DFT results

compound; space group; system; method; remark; result
gallium aluminum nitride (GaAl₂N₃); P3̄m1; sheared by +1.2% between the [0001] and [11̄00] axes; DFT (PBEsol); -; "lowest zone-centre optic mode frequency (negative when imaginary) 163.4 cm-1; average lattice thermal conductivity at 300 K 19.71 W/m·K; lattice thermal conductivity perpendicular to the c axis at 300 K 21.34 W/m·K; c-axis component of the lattice thermal conductivity tensor at 300 K 16.44 W/m·K; orientation-averaged phonon thermal conductivity at 300 K for isotopically pure material 19.83 W/m·K"
BeMgSnSiP4; I-4; -; PET-MAD-S 1.6 (machine-learned potential); without LO-TO splitting; highest phonon wavenumber at q = 0 (without LO–TO splitting) 505 cm-1
Zn₂Sn₂AsBiSb₂; C2; -; DFT-LDA; -; ΔEf -0.01 eV/atom
ordered PbGe₀.₂₅Sn₀.₇₅; Amm2; biaxially strained by -1.6% in the (010) plane; r2SCAN meta-GGA; -; "average DOS within approximately ±0.2 eV of the Fermi level 0.146 states/eV per atom; total energy per atom referenced to zero strain 4.322 meV atom⁻¹; average in-plane normal stress (+ tensile, − compressive) -1.178 GPa"
Pd2SO; Fmmm; -; DFT-LDA; -; ΔEf -0.51 eV/atom
CrGaNbVO₈; Cm; -; TPSS; -; magnetic moment per atom 0.25 μB per atom
Al2GeO5; Cmcm; -; rigid-ion Morse (force field); "doubtful: it relaxed to a cell whose proportions differ from the given one's by over 8%; without LO-TO splitting"; highest phonon wavenumber at q = 0 (without LO–TO splitting) 968 cm-1
magnesium vanadium oxide (Mg₂VO₃); C2/m; -; MS1; -; ΔEf -2.63 eV/atom
lanthanum silver cadmium phosphide (LaAgCdP₂); P3m1; -; r2SCAN meta-GGA; -; ΔEf -0.84 eV/atom
tantalum chromium sulfide (TaCr₂S₆); C2/m; -; r2SCAN-L; doubtful: it includes the strain energy of another functional's geometry; ΔEf -0.93 eV/atom
yttrium germanide (YGe₃); Pm3̄m; -; PET-OMAD-S (machine-learned potential); -; "speed of sound (longitudinal, polycrystalline) 4.307 km/s; speed of sound (shear waves, polycrystal) 2.205 km/s; θD^el 274.4 K"
ordered CaCd₀.₅Zn₀.₅Se₂; R3m; -; r2SCAN+D4; -; "average electronic part of the relative permittivity 5.011; directionally averaged long-wavelength refractive index 2.239"
magnesium zirconium gold germanide (Mg₂ZrAu₄Ge); P4/mmm; -; HSE06 hybrid DFT; -; bulk modulus 95 GPa
L12 PtCu₃; -; -; WC; -; "average DOS within approximately ±0.2 eV of the Fermi level 0.501 states/eV per atom; Fermi-surface average of vF 5.449 10⁵ m/s"
rubidium potassium aluminum fluoride (RbKAlF₅); Pmmm; sheared by +1.5% between the [010] and [100] axes; DFT (PBEsol); -; static εr 5.9
strontium bismuth oxide (Sr₂Bi₂O₇); Imma; -; DFT (PBEsol); -; ΔEf -1.77 eV/atom